{"formula": "C12H2AgCl2N4", "sg": "P2/c, #13", "xc": "r2SCAN+rVV10", "Im ε_inter at ħω = 3 eV": 5.6, "Im ε_inter at ħω = 5 eV": 3.5}
{"formula": "Zn2Ga5Al2", "sg": "P-1, #2", "xc": "r2SCAN meta-GGA", "mean atoms-in-molecules (AIM) charge on Zn [e]": -0.12, "mean atoms-in-molecules (AIM) charge on Ga [e]": -0.25, "mean atoms-in-molecules (AIM) charge on Al [e]": 0.74}
{"formula": "ZnGeAs2", "sg": "R3m", "xc": "r2SCAN meta-GGA", "zz component of the Zn electric-field-gradient tensor in its principal axis system [×10²¹ V/m²]": 6.62, "EFG asymmetry (Zn)": 0.00, "Zn quadrupolar coupling magnitude [MHz]": 19.5, "highest pure quadrupole resonance frequency of zinc [MHz]": 5.85, "zz component of the Ge electric-field-gradient tensor in its principal axis system [×10²¹ V/m²]": -7.72, "EFG asymmetry (Ge)": 0.00}
{"formula": "B2 YbIr", "xc": "r2SCAN meta-GGA", "orbital-resolved DOS at EF for Yb 5d (eV⁻¹ per Yb atom)": 0.30, "orbital-resolved DOS at EF for Yb 4f (eV⁻¹ per Yb atom)": 2.47, "orbital-resolved DOS at EF for Ir 5d (eV⁻¹ per Ir atom)": 0.43}